DFT results

compound	space group	system	observed	method	remark	electron effective mass m* [m₀]
LuLaO3	P3m1, no. 156	-	-	SCAN	doubtful	1.43
AlBN2	Pmm2, no. 25	-	-	rev-vdW-DF2	-	0.47
ordered In0.25Al0.75As0.75Sb0.25	Ima2, no. 46	-	-	PBE+D3(BJ)	-	0.09
AlScO3	Cm, no. 8	under uniaxial strain of -2.4% in the [100] direction, other dimensions fixed	-	LAK	doubtful	1.66
ordered LiTa0.5Nb0.5O3	R3, no. 146	-1% uniaxial deformation along [0001]	-	DFT-PBEsol	doubtful	1.23
ordered CdAl1.5Ga0.5S4	C2, no. 5	(010) plane strained biaxially by +4.5%, remaining dimensions unchanged	-	DFT-r2SCAN	-	0.25
Zn3SeTe2	I-4m2, no. 119	under uniaxial strain of +2.4% in the [001] direction, other dimensions fixed	-	DFT (LDA)	-	0.07
WAs2O7	P2_1/c, no. 14	(010) plane strained biaxially by +2.4%, remaining dimensions unchanged	-	DFT-PBE	-	1.02
BiAgF4	Cmmm, no. 65	-	-	DFT-PBE	-	0.86
RbBr2I	P4/mmm, no. 123	-	-	TPSS	doubtful	0.16
ScYCaO4	I4mm, no. 107	-	-	DFT-PBE	-	0.43
calomel (HgCl)	-	(100) plane strained biaxially by -2%	-	r2SCAN+D3(BJ)	-	0.50
InBi2SbSe6	-	two-dimensional crystal	-	DFT-PBE	-	0.19
PbMgSe2	P3m1, no. 156	-	-	revPBE	-	0.45
ordered Li2Zr0.5Ti0.5SiO5	P4mm, no. 99	(001) plane strained biaxially by -2.4%	-	PW91+U	-	1.83
ordered Al1.5Ga0.5O3	R3, no. 146	(0001) plane strained biaxially by +2%	-	MS2	-	0.35
AlInO3	C2/m, no. 12	+1.5% uniaxial deformation along [001]	-	WC	-	0.28
Si2GeN4	P2_1/m, no. 11	-	-	DFT-PBE	doubtful	0.50
VTa3O10	Pm, no. 6	(001) plane strained biaxially by +3.6%, remaining dimensions unchanged	-	vdW-DF-cx	doubtful	3.56
Al5In2P2As5	R3m, no. 160	-	-	DFT-PBE	-	0.08
TiSiC2	P3m1, no. 156	(0001) plane strained biaxially by +2.4%, remaining dimensions unchanged	-	RPBE	doubtful	0.34
Pb3ZrTi2O9	Pm	-	-	DFT-r2SCAN	doubtful	1.13
ordered Zr0.5Ti0.5SnS4	-	two-dimensional crystal, in-plane ε_xx = ε_yy = +1.5%	-	DFT-PBEsol	-	1.08
ordered GaTe0.25Se0.75	P3m1, no. 156	-	-	revPBE+D3(BJ)	-	0.09
ordered Ga0.75Al0.25P	Pmm2, no. 25	-	-	DFT-r2SCAN	doubtful	0.31
cubic CdS	F-43m, no. 216	(110) plane strained biaxially by +1.5%	unstrained CdS (phase not stated): electron mass = 0.2 m_e (isotropic)	DFT-PBE	-	0.12
Li4NH	I4_1/a, no. 88	(100) plane strained biaxially by -2%	-	revPBE+D3(BJ)	-	0.67
TiSi4C5	R3m	-	-	DFT-PBE	-	0.93
PtZrS4	P2/m, no. 10	-	-	PBE+D3(BJ)	-	0.45
Cd2SeSO8	Pm, no. 6	(001) plane strained biaxially by -1%	-	DFT-PBE	-	0.41
Sc4In3YN8	Pm	-	-	mBJ	-	0.60
TiBiKO4	P4/nmm, no. 129	-	-	DFT-PBEsol	-	0.84